First-principles data

formula & space group & system & functional & remark & isotropic part of the ²⁹Si hyperfine tensor [MHz] & ²⁹Si anisotropic hyperfine parameter b (with A∥ = a + 2b) [MHz] \\
\hline
c-silicon & - & substitutional gold dopant paired with an interstitial iron atom, charge 0, spin 3/2, about Cs symmetry, nucleus: Si with 3 Si at 2.34 to 2.39 Å, 1 Au at 2.47 Å and 1 Fe at 2.57 Å, 2.57 Å from the atom with the most spin, mean of 2 alike & hybrid DFT (HSE06) & the isotropic part lacks core polarization & 9.53 & 3.14 \\
zircon-type hafnium silicate & - & fluorine atom occupying an oxygen lattice site paired with a titanium atom occupying a hafnium lattice site, charge -1, spin 1, about Cs symmetry, nucleus: Si with 4 O at 1.61 to 1.64 Å, 3.61 Å from the atom with the most spin & PBEsol on HSE06 geometries & the isotropic part lacks core polarization & -4.68 & -0.24 \\
zinc-blende silicon carbide & - & boron atom occupying a carbon lattice site paired with a nitrogen atom occupying a carbon lattice site, 3C polytype, charge +1, spin 1/2, about Cs symmetry, nucleus: Si with 2 C at 1.87 Å, 1 B at 1.91 Å and 1 N at 1.92 Å, 1.91 Å from the atom with the most spin & r²SCAN on HSE06 geometries & the isotropic part lacks core polarization & 23.8 & 0.55 \\
zinc-blende SiGe & - & tin atom occupying a germanium lattice site paired with a vacant silicon site, an ordered alloy, charge 0, spin 1, about C3v symmetry, nucleus: Si with 3 Ge at 2.39 to 2.44 Å and 1 Sn at 2.70 Å, 4.31 Å from the atom with the most spin, mean of 3 alike & PBEsol on HSE06 geometries & the ground state is unsure; probably depends on the cell's size; the isotropic part lacks core polarization & -18.9 & -3.18 \\
beta-silicon nitride & - & vanadium atom occupying a silicon lattice site, charge -2, spin 3/2, about Cs symmetry, nucleus: Si with 4 N at 1.66 to 1.75 Å, 3.18 Å from the atom with the most spin, mean of 2 alike & DD-PBE0 on HSE06 geometries & the isotropic part lacks core polarization & -14.9 & -0.70 \\
ferroelectric orthorhombic hafnium oxide & - & silicon atom occupying a hafnium lattice site paired with a vacant oxygen site, charge +1, spin 1/2, on the O site with 4 Hf at a mean 2.18 Å, about C1 symmetry, nucleus: Si with 5 O at 1.74 to 1.86 Å, part of the defect, 3.77 Å from the atom with the most spin & DD-PBE0 on HSE06 geometries & the electron may be partly the host's own; the isotropic part lacks core polarization & -6.96 & -0.38 \\
quartz (silica) & P3$_{2}$21, no. 154 & aluminum atom occupying a silicon lattice site paired with a sulfur atom occupying an oxygen lattice site, charge 0, spin 1/2, about C1 symmetry, nucleus: Si with 3 O at 1.59 to 1.60 Å and 1 S at 2.12 Å, 2.12 Å from the atom with the most spin & DD-PBE0 on HSE06 geometries & the isotropic part lacks core polarization & 26.6 & 0.59 \\